## reaction Rh(CH2CHCH2)(CO)2* → Rh(CO)2* + CH2CHCH2* on Si-terminated MnP-type RhSi(011) (axes b < a < c) precovered with 7.6 I per nm², cell cross-section 1.58 nm^2
r2SCAN+rVV10//rev-vdW-DF2 results
remark: the same calculation in rev-vdW-DF2 missed its lab check on clean surfaces' barriers; the surface itself rearranges; the layer rearranges into a higher form than its reference, and a lower one may exist; only an estimate, as no saddle converged
E_TS − E(gas-phase reactant): 2.03 eV

## reaction Ti(C6H6)2* → Ti(cyclo[CCHCHCHCHCH])(C6H6)* + H* on Si-terminated C54-TiSi2(111) precovered with 13.2 H per nm², cell cross-section 1.82 nm^2
rev-vdW-DF2 results
remark: this method missed its lab check on clean surfaces' barriers; the layer has a lower arrangement that the search missed; the surface itself rearranges; counts from the reactant's rearranged layer; the search may have missed a lower arrangement of the layer; may include a further rebuilding of the surface; any barrier to entering the layer is left out
E_TS − E(gas-phase reactant): 0.16 eV

## IrF6(ads) → IrF5(ads) + F(ads) on Si-terminated IrSi(011), axes b < a < c, at an Si precoverage of 7.6 nm⁻², cell cross-section 1.57 nm^2
r2SCAN+rVV10//rev-vdW-DF2 results
remark: the same calculation in rev-vdW-DF2 missed its lab check on clean surfaces' barriers; the surface itself rearranges; further bonds break past the saddle
E_TS − E(gas-phase reactant): -6.37 eV

## the reaction HCOOH* → HCO* + OH* on Ru(10-15) precovered with 1.8 (Cp) per nm², 1.69 nm² cell
rev-vdW-DF2 results
remark: this method missed its lab check on clean surfaces' barriers; any barrier to entering the layer is left out
E_TS − E(gas-phase reactant): -0.76 eV

## SiH3N(CH3)2(ads) → SiH2N(CH3)2(ads) + H(ads) on Si-terminated NiSi2(111), CH2CHCH2-precovered at 5.2 nm⁻², cell cross-section 1.15 nm^2
RPBE//rev-vdW-DF2 results
remark: the layer has a lower arrangement that the search missed; the surface itself rearranges; the search may have missed a lower arrangement of the layer; the barrier may be too low, as DFT didn't follow the whole path
E_TS − E(gas-phase reactant): 2.71 eV

## reaction Co(iPr-dad)2* → Co(CH3CH(CH3)NCHCNCH(CH3)CH3)(iPr-dad)* + H* on Si-terminated CoSi2(111) precovered with 6.1 H per nm², 1.49 nm² cell, iPr-dad: 1,4-diisopropyl-1,4-diazabutadiene
rev-vdW-DF2 results
remark: this method missed its lab check on clean surfaces' barriers; any barrier to entering the layer is left out
E_TS − E(gas-phase reactant): -0.20 eV

## loss of one H atom from adsorbed CH3CH(CH3)OH to the Mo(110) surface, leaving CH3CH(CH2)OH* and H*, at a CO precoverage of 10.7 per nm², cell cross-section 1.12 nm^2
RPBE//rev-vdW-DF2 results
E_TS − E(gas-phase reactant): 3.10 eV

## reaction Si2Cl6* → SiCl2SiCl3* + Cl* on Si-terminated PtSi(011) (axes b < a < c) precovered with 3.8 CH2CHCH2 per nm², cell cross-section 1.58 nm^2
RPBE//rev-vdW-DF2 results
remark: the barrier may be too high, as the path starts above the reactants' lowest state; the barrier may be too low, as DFT didn't follow the whole path
E_TS − E(gas-phase reactant): 1.61 eV

## reaction Cu(hfac)2* → Cu(CF3C(O)CC(CF3)O)(hfac)* + H* on Al-terminated θ-CuAl2(001) precovered with 10.9 H per nm², 1.83 nm² cell, hfac: hexafluoroacetylacetonate
r2SCAN+rVV10//rev-vdW-DF2 results
remark: the same calculation in rev-vdW-DF2 missed its lab check on clean surfaces' barriers; the barrier may be too high, as the path starts above the reactants' lowest state; the surface itself rearranges; the layer rearranges into a higher form than its reference, and a lower one may exist; a lower path, on which other bonds change too, may exist; further bonds break past the saddle
E_TS − E(gas-phase reactant): -0.91 eV
TS energy shift, covered minus clean surface, gas-referenced: 3.00 eV

## dissociation step Al(C2H5)3(a) → Al(C2H5)2(a) + C2H5(a) on the Al-terminated Al3Ti(110) slab with extra Al preadsorbed at an areal density of 17.1 nm⁻², cell cross-section 1.4 nm^2
RPBE//rev-vdW-DF2 results
remark: the surface itself rearranges
E_TS − E(gas-phase reactant): 0.33 eV

## the reaction SiH2I2* → SiH2I* + I* on Si-terminated tetragonal MoSi2(112) precovered with 19.4 Mo per nm², 1.24 nm² cell
optB88-vdW//rev-vdW-DF2 results
remark: the same calculation in rev-vdW-DF2 missed its lab check on clean surfaces' barriers; the path may rise further; only an estimate, as no saddle converged; a reactant or product has no intact minimum; further bonds break past the saddle
E_TS − E(gas-phase reactant): -1.57 eV

## NbBr5(ads) → NbBr4(ads) + Br(ads) on Si-terminated NbSi2(10-12), CH3-precovered at 6.5 nm⁻², cell cross-section 1.53 nm^2
rev-vdW-DF2 results
remark: this method missed its lab check on clean surfaces' barriers; the barrier may be far too high, as the path may not begin at the reactant's lowest pose; the surface itself rearranges; the layer rearranges into a higher form than its reference, and a lower one may exist; may include a further rebuilding of the surface; any barrier to entering the layer is left out; only an estimate, as no saddle converged
E_TS − E(gas-phase reactant): -0.16 eV

## bond scission in SiBr2I2* yielding SiBrI2* + Br* on Si-terminated HfSi(210) (axes chosen so that b < c < a)
optB88-vdW//rev-vdW-DF2 results
remark: the same calculation in rev-vdW-DF2 missed its lab check; it probably has a faster way to split
E_TS − E(gas-phase reactant): -3.13 eV

## the reaction Si2H6* → 2 SiH3* on Rh(211) precovered with 1.7 hfac per nm², 1.78 nm² cell, hfac: hexafluoroacetylacetonate
r2SCAN+rVV10//rev-vdW-DF2 results
remark: the same calculation in rev-vdW-DF2 missed its lab check on clean surfaces' barriers; the layer has a lower arrangement that the search missed; the layer rearranges into a higher form than its reference, and a lower one may exist; the search may have missed a lower arrangement of the layer; the path may rise further; only an estimate, as no saddle converged; the slab's lower magnetic state isn't used
E_TS − E(gas-phase reactant): -0.30 eV

## (CH3)3CNH2* → CH3C(CH2)(CH3)NH2* + H* step on an Ir(111) slab with 2.5 Me-amd per nm² already adsorbed, 1.61 nm² cell, Me-amd: N,N'-dimethylacetamidinate
RPBE//rev-vdW-DF2 results
remark: any barrier to entering the layer is left out
E_TS − E(gas-phase reactant): 1.89 eV

## TaI5(ads) → TaI4(ads) + I(ads) on Al-terminated Al3Ta(110), CH3CH(CH2)CH3-precovered at 3.6 nm⁻², cell cross-section 1.4 nm^2
optB88-vdW//rev-vdW-DF2 results
remark: the same calculation in rev-vdW-DF2 missed its lab check on clean surfaces' barriers; the layer rearranges into a higher form than its reference, and a lower one may exist; any barrier to entering the layer is left out
E_TS − E(gas-phase reactant): -0.82 eV

## the reaction Ru(Me-amd)2(CO)2* → Ru(Me-amd)(CO)2* + Me-amd* on Al-terminated RuAl(100) precovered with 14.9 Al per nm², 1.61 nm² cell, Me-amd: N,N'-dimethylacetamidinate
RPBE//rev-vdW-DF2 results
remark: the surface itself rearranges; the layer is metastable; DFT didn't follow the whole path
E_TS − E(gas-phase reactant): 1.66 eV

## reaction Ni(CH2CHCH2)(Cp)* → Ni(cyclo[CCHCHCHCH])(CH2CHCH2)* + H* on Ni-terminated δ-Ni2Si(100) (axes b < a < c) precovered with 1.9 CH2CHCH2 per nm², cell cross-section 1.05 nm^2
rev-vdW-DF2 results
remark: this method missed its lab check on clean surfaces' barriers; the barrier may be too high, as the path starts above the reactants' lowest state
E_TS − E(gas-phase reactant): -0.81 eV

## reaction Ni(acac)2* → Ni(acac)* + acac* on Ni/Si-terminated NiSi(111) precovered with 5.2 Cl per nm², 1.54 nm² cell, acac: acetylacetonate
optB88-vdW//rev-vdW-DF2 results
remark: the same calculation in rev-vdW-DF2 missed its lab check on clean surfaces' barriers; the layer rearranges into a higher form than its reference, and a lower one may exist; the search may have missed a lower arrangement of the layer; a lower path may have been missed; any barrier to entering the layer is left out; the saddle is mainly another motion than the bond's breaking; DFT didn't follow the whole path
E_TS − E(gas-phase reactant): -1.11 eV

## the reaction RuCl4* → RuCl3* + Cl* on Ru/Si-terminated CsCl-type RuSi(110) precovered with 4.1 I per nm², 0.97 nm² cell
r2SCAN+rVV10//rev-vdW-DF2 results
remark: the same calculation in rev-vdW-DF2 missed its lab check on clean surfaces' barriers; the saddle has no imaginary mode on a rigid slab; the layer rearranges into a higher form than its reference, and a lower one may exist; may be bound too weakly, as this method favours another spin
E_TS − E(gas-phase reactant): -2.37 eV
TS energy shift, covered minus clean surface, gas-referenced: 1.88 eV

## reaction Ti(CH3)Cl3* → TiCl3* + CH3* on Al-terminated γ-TiAl(110) precovered with 6.6 C2H5 per nm², cell cross-section 1.37 nm^2
RPBE//rev-vdW-DF2 results
remark: the barrier may be far too high, as the path may not begin at the reactant's lowest pose; the surface itself rearranges; the layer rearranges into a higher form than its reference, and a lower one may exist; may include a further rebuilding of the surface
E_TS − E(gas-phase reactant): 5.26 eV